Computed values

DFT (r2SCAN) run on Si dangling bond bonded to two Si atoms and one Ge atom near the SiO2/strained Si0.5Ge0.5(001) interface, Si0.5Ge0.5 at the in-plane lattice constant of Si, 0.8 Å into the Si0.5Ge0.5 from interface 2, total charge 0, reaction: Si-H + HF → Si-F + H2 (remark: one path at one site in one model; not checked against measurements) finished: reverse barrier = 1.74 eV
DD-RSH-CAM run on cubic dysprosium(III) oxide, Co at an interstitial site (Co_i) (remark: a lower state may be missing; the carriers may be the host's own; a charge may not be stable; a further charge may be stable; this method missed its lab check) finished: highest stable charge = 5 e
LAK on r2SCAN geometries run on a-In–Ga–Zn–O with cation ratio In:Ga:Zn = 1:1:4, In atom (neighbours O at 2.06, 2.08 and 2.08 Å; nearest metal In at 3.27 Å; 2.82 Å from the defect) with the most spin in its sphere at an O vacancy holding one H (charge 0; as H on metal; the missing O was bonded to 1 Ga and 2 Zn; nearest metals Ga at 1.9 Å, Zn at 2.0 Å, Zn at 2.3 Å, In at 2.8 Å and Zn at 3.5 Å) (remark: not checked against measurements; a learned potential made the glass; it may ionize in a larger cell; the isotropic part lacks core polarization; this form is never the stable one in HSE06) finished: isotropic ¹¹⁵In hyperfine coupling = 4998 MHz, principal ¹¹⁵In hyperfine value (smallest in size) = 4898 MHz, principal ¹¹⁵In hyperfine value (middle in size) = 4902 MHz, principal ¹¹⁵In hyperfine value (largest in size) = 5193 MHz
hybrid DFT (HSE06) run on diamond cubic Si (Fd-3m), N on Si's site next to Se on Si's site, in its lowest form at each charge finished: lowest principal value of the elastic dipole (positive if it expands the crystal) (charge +1, Fermi level at the valence band top) = -18.2 eV, middle principal value of the elastic dipole (positive if it expands the crystal) (charge +1, Fermi level at the valence band top) = -18.2 eV, highest principal value of the elastic dipole (positive if it expands the crystal) (charge +1, Fermi level at the valence band top) = 5.8 eV
optB88-vdW//rev-vdW-DF2 run on MoCl4 adsorbed on Si-terminated tetragonal MoSi2(112) precovered with 19.4 Mo per nm², 1.24 nm² cell (remark: the same calculation in rev-vdW-DF2 missed its lab check on clean surfaces; an adsorbed state may be short-lived; it may split as it lands) finished: adsorption energy (negative if bound) = -7.45 eV
transition-state theory with Eckart tunneling on PBE0-D3(BJ)//ωB97X-D3(BJ) run on protolytic elimination of HCl from Rh(OH)2Cl + H2O to form Rh(OH)3 in the gas phase (remark: the same calculation in ωB97M-V missed its lab check on rates) finished: log10 of the rate constant in cm³ molecule⁻¹ s⁻¹ (100 °C, high-pressure limit) = -21.1, log10 of the rate constant in cm³ molecule⁻¹ s⁻¹ (200 °C, high-pressure limit) = -19.4, log10 of the rate constant in cm³ molecule⁻¹ s⁻¹ (300 °C, high-pressure limit) = -18.3, log10 of the rate constant in cm³ molecule⁻¹ s⁻¹ (400 °C, high-pressure limit) = -17.5
DFT (r2SCAN) run on BP (F-43m) at 3.12% O occupancy of the P site (1.3×10²¹ O atoms per cm³), periodic array of neutral dopants, at the undoped r2SCAN lattice, site symmetry 3m, no spin-orbit coupling (remark: not checked against measurements; other states lie between the host-like edges) finished: calculated change in the band gap on doping (between the host-like band edges) = 0.189 eV
r2SCAN on r2SCAN+rVV10 geometries run on hydroxylated bixbyite In2O3(111), with 3.4 bridging OH per nm², O atom (in C9H21O3Ti; bonded to C and Ti) of the adsorbed product of the step O-H* + Ti(OiPr)4 → O-Ti(OiPr)3* + iPrOH, coverage 0.56 per nm² (remark: the product may have lower forms) finished: Bader charge of O (ground state) = -1.16 e, Bader charge of O (with the core hole, counting its charge) = -0.70 e, adsorbate's gain of Bader electrons with the core hole (which overstates the charge transfer) = 0.21